First-principles data

Within rSCAN, Tl₂InN₃O₆ in #5 (remark: doubtful: the cell and its end members may not have kept one structure) is found to have an energy of mixing from TlNO2 and InNO2 in the P3121 structure of -1.582 meV/atom.